Calculated properties

With PBE+D3(BJ), we obtain for the (001) surface of MgSiO3 (C2/m) (22.2 Å film) an ionization potential (IP) of 6.13 eV.